Calculated properties

| Crystal | Symmetry | Method | Remark | Energy of mixing from Sc3Au2Zn4 and Sc3Au2Al4 in the C2/m structure [meV/atom] |
|---|---|---|---|---|
| Sc₃Au₂Al₃Zn | No. 8 | r2SCAN meta-GGA | doubtful: the cell and its end members may not have kept one structure | -11.40 |